DFT results

Q: What does LAK on r2SCAN geometries give for an O atom (neighbours Ga at 1.74 Å (which has 3 O), Zn at 1.95 Å (4 O), Zn at 2.00 Å (4 O); 3.03 Å from the defect) at an O vacancy (charge +2; the missing O was bonded to 1 In, 1 Ga and 1 Zn; nearest metals Zn at 2.2 Å, Ga at 2.5 Å, In at 2.7 Å, Ga at 3.2 Å and In at 3.4 Å) in InGaZnO4 quenched into the amorphous state at 3 K ps⁻¹ (remark: such values missed their lab check; a learned potential made the glass)?
A: The ¹⁷O C_Q is 5.45 MHz and the asymmetry parameter η of the electric field gradient tensor is 0.69.